Calculated properties

formula  symmetry  system  method  Bader charge on a single Ge atom at 6.2 Å from the defect centre [e]
diamond-cubic Ge  Fd-3m  P on Ge's site next to interstitial H, at the measured lattice, charge 0  r²SCAN  -0.01